{"formula": "AlTi2V2N3", "sg": "P6_3/mmc, No. 194", "xc": "linear response in LDA", "highest Stoner factor": 0.81}